Computed values

formula; space group; method; remark; formation energy from the elements [eV per atom]
TaPd; P4/mmm; PBEsol; -; -0.32
Zr5Te3S; Cm; PBEsol; -; -1.03
NiPS; Pca21; r2SCAN+rVV10; -; -0.49
TaW2MoSe8; Cm; rVV10; -; -0.56
U2Co3Ge; P63/mmc; AM05; doubtful; -0.40
Ca3Cu7Zn2; R-3m; N12; -; -0.09
TiTaGe; I4/mmm; r2SCAN+SOC; -; -0.52
Y2Pd12BiSb; I4/mmm; rSCAN; doubtful: it includes the strain energy of another functional's geometry; -0.59
YTiCu2Pd4; Pmm2; LDA; doubtful: it includes the strain energy of another functional's geometry; -0.52
Ga2SeSTe; Cc; MS-PBEl; doubtful: it includes the strain energy of another functional's geometry; -0.52
cubic spinel zinc germanate; -; PBEsol; -; -1.59
ZrTa2C3; C2/c; HSE06; doubtful: it includes the strain energy of another functional's geometry; -0.87